Simulation summary

Crystal  Case  Functional  Remark  Result
N DB (two Si backbonds) + H near the Si3N4/Si(001) interface  depth in a-Si3N4 = 3.3 Å, relative to interface 2  hybrid DFT (HSE06)  one site in one model; a lower structure may be missing; not checked against measurements  ΔE_rxn for passivation (ref. molecular H2, EF at Si midgap, neg. = exothermic) -1.71 eV
normal Ge-Ge bond with added hydrogen near the Ge(001)/GeO2 interface in model 2  0.0 angstroms inside the germanium from interface 1  DFT (r2SCAN)  one site in one model; the passivant doesn't stay bonded at the defect; not checked against measurements  ΔE_rxn for passivation (ref. molecular H2, EF at Ge midgap, neg. = exothermic) -0.04 eV
V_Ga + 3H complex near the amorphous SiO2/amorphous InGaZnO4 interface  depth in a-InGaZnO4 = 2.6 Å, relative to interface 1  hybrid DFT (HSE06)  one site in one model; includes a wider rearrangement of the stack; not checked against measurements  passivation energy with respect to molecular H2 for EF at midgap of amorphous InGaZnO4 (exothermic < 0) -7.04 eV
V_Si + 4 H near the HfSiO4/Si(001) interface  3.1 Å inside the Si from interface 1, where its top (001) surface meets HfSiO4  DFT (r2SCAN)  one site in one model; includes a wider rearrangement of the stack; the defect moves or rebonds away from this site; not checked against measurements  ΔE_rxn for passivation (ref. molecular H2, EF at Si midgap, neg. = exothermic) -1.49 eV